Ge₂IrPdSr (P4/nmm) by r2SCAN -> bulk elastic modulus 117 GPa
La₃ScSe₈Sr₃ (R3̄m) by r²SCAN+rVV10 -> bulk elastic modulus 53 GPa
2H delafossite AgAlO₂ by r2SCAN -> bulk elastic modulus 174 GPa
AsPSc₂ (R3̄m) by r2SCAN -> bulk elastic modulus 97 GPa
AgAs₂PdSr (P4/nmm) by r2SCAN -> bulk elastic modulus 81 GPa
Al₂TaW (Pm) by r2SCAN -> bulk elastic modulus 184 GPa
BFeSi (C2/m) by r2SCAN -> bulk elastic modulus 213 GPa
Hf₆MnZn₅ (Immm) by r2SCAN -> bulk elastic modulus 133 GPa
As₂Zn (I4₁22) by r2SCAN -> bulk elastic modulus 54 GPa; vs experimental value: As2Zn (P21/c): bulk modulus 56 GPa
NiV(PO4)2 (P21/m) by r²SCAN+U -> bulk elastic modulus 73 GPa
Nb₄Ta₅Ti (P4/mmm) by r2SCAN -> bulk elastic modulus 177 GPa
Au₂Pd₃Sn₂ (C2/m) by r2SCAN -> bulk elastic modulus 120 GPa